First-principles data

TM run on FePt₂, (10-10) film, about 15 Å thick finished: DOS within ~0.2 eV of E_F = 0.700 states/eV per atom, degree of spin polarisation around E_F = -41.40 %, maximum local spin moment = 3.308 μ_B
HSE06 run on Zr3Ti3GaSb2 in P-62m, neutral Ti-on-Sb antisite, 27-atom cell, from the pure elements (remark: doubtful: it includes the strain energy of another functional's geometry) finished: E_form = 4.27 eV
mBEEF run on LiMgFeO₃ in C2, neutral vacant Mg site, 36-atom cell finished: total magnetization of the cell = 2 μ_B, maximum local spin moment = 4.053 μ_B
r²SCAN run on CaF2-type platinum dialuminide, Pd substitutional on Al, 1 in 16 finished: DOS within ~0.4 eV of E_F = 0.382 states/eV per atom
EAM (force field) run on Fe₄NiPt₃ in I4/mmm finished: bulk modulus B_0 = 188 GPa
r2SCAN-L run on BaPd₆Sb₄ in P6̄m2, Ge substitutional on Sb (9-fold site), 1 in 12 finished: DOS within ~0.4 eV of E_F = 0.503 states/eV per atom
r2SCAN+D3(BJ) run on Cu₂Te (copper(I) telluride) in C2/m, neutral vacant Cu site (9-fold site), 24-atom cell finished: DOS within ~0.4 eV of E_F = 0.241 states/eV per atom
HSE06 run on PtAuAg2 in P-6m2, (11-20) surface, 8.4 Å film (remark: doubtful: it includes the strain energy of another functional's geometry) finished: surface energy per unit area = 1.15 J/m²